{"formula": "Ga3In3Sc2N8", "sg": "No. 8", "case": "neutral missing N atom (VN) (site 1 of 8), 32-atom supercell, referenced to the pure elements", "xc": "HSE06", "remark": "doubtful: it includes the strain energy of another functional's geometry", "E_form [eV]": 2.59}